First-principles data

Crystal  Symmetry  Theory  Remark  Energy of mixing from Mg2Pd2Al and Mg2Au2Al in the Immm structure [meV/atom]
monoclinic Mg2PdAuAl  C2/c  DFT-r2SCAN  doubtful  -18.54